We ran r²SCAN on Co-doped Σ11 (113)[1-10] symmetric tilt grain boundary in fcc Ir (solute coverage of one atom per 0.86 nm²) (remark: not checked against measurements; may not be fully relaxed) and found that its segregation energy to the free surface, referenced to a substitutional solute in bulk Ir, without solute migration to another surface site after cleavage (negative favours segregation) is -0.28 eV.